According to r²SCAN, Ag [Fm3̄m] (P = 3 GPa) has an average vF of 14.82 10⁵ m/s, a free-carrier plasma energy averaged over all directions of 9.457 eV and a direction-averaged ρλ of 8.352 10⁻¹⁶ Ω m². Experimentally, Ag (Fm-3m) at ambient pressure has a plasma energy of 9.1 eV (300 K, infrared Drude fit).
According to GGA-PBEsol, HfN [P63/mmc] (remark: doubtful) has an average vF of 5.072 10⁵ m/s.
At the GGA-PBE level, WNb intermetallic [Pm3̄m] (remark: doubtful) shows an average vF of 7.939 10⁵ m/s.
According to GGA-PBEsol, Pd₃Ti intermetallic [Pm3̄m] (lattice parameters set to Pd₃Sn values) has an average vF of 2.258 10⁵ m/s.
According to AM05, HfOs intermetallic [Pm3̄m] (remark: doubtful) has an average vF of 7.035 10⁵ m/s.
According to r²SCAN, PtAl₃ intermetallic [P6̄m2] has an average vF of 7.221 10⁵ m/s.
At the GGA-PBEsol level, L11 CuPt shows an average vF of 7.469 10⁵ m/s, a free-carrier plasma energy averaged over all directions of 7.019 eV, an intraband plasma energy for polarisation parallel to the basal plane of 7.838 eV, an intraband plasma energy for polarisation parallel to the c axis of 4.992 eV, a direction-averaged ρλ of 8.250 10⁻¹⁶ Ω m² and a product of resistivity and electron mean free path in the ab plane of 6.765 10⁻¹⁶ Ω m².
At the rVV10 level, PdAg intermetallic [P4/mmm] (lattice parameters set to PdZn values) shows an average vF of 5.063 10⁵ m/s, a free-carrier plasma energy averaged over all directions of 6.345 eV, an intraband plasma energy for polarisation parallel to the basal plane of 6.493 eV, an intraband plasma energy for polarisation parallel to the c axis of 6.039 eV, a direction-averaged ρλ of 10.49 10⁻¹⁶ Ω m² and a product of resistivity and electron mean free path in the ab plane of 9.541 10⁻¹⁶ Ω m².
According to GGA-PBEsol, α-NiS [P63/mmc] (-2.4% uniaxial strain along [1-100], other dimensions held) (remark: doubtful) has an average vF of 3.429 10⁵ m/s.
According to r²SCAN, L12-ordered CuPt₃ has an average vF of 4.191 10⁵ m/s.
According to r²SCAN, hcp Zn [P6₃/mmc] ((0001) in-plane biaxial strain of +1.2%) has an average vF of 13.91 10⁵ m/s, a free-carrier plasma energy averaged over all directions of 9.093 eV, an intraband plasma energy for polarisation parallel to the basal plane of 7.850 eV, an intraband plasma energy for polarisation parallel to the c axis of 11.17 eV, a direction-averaged ρλ of 9.500 10⁻¹⁶ Ω m² and a product of resistivity and electron mean free path in the ab plane of 11.83 10⁻¹⁶ Ω m². Experimentally, unstrained Zn (P63/mmc) has a plasma energy of 10 eV and a plasma energy of 10.01 eV.
At the GGA-PBEsol level, CdSnS₂ (cadmium tin sulfide) [P4̄m2] (lattice parameters set to CdZnS₂ values) shows an average vF of 3.378 10⁵ m/s.
According to r2SCAN+SOC, hcp La (P = 8 GPa) has an average vF of 4.458 10⁵ m/s.
At the GGA-PBE level, PbSn2 [Fm-3m] (on the lattice of PtSn2) shows an average vF of 11.71 10⁵ m/s.
According to GGA-PBEsol, Au₂CuIn intermetallic [P6̄m2] (remark: doubtful) has an average vF of 9.592 10⁵ m/s.
At the RPBE level, CsCl-type PdMg ((001) in-plane biaxial strain of -1%) (remark: doubtful) shows an average vF of 6.360 10⁵ m/s and an E_strained − E_unstrained of -0.878 meV atom⁻¹.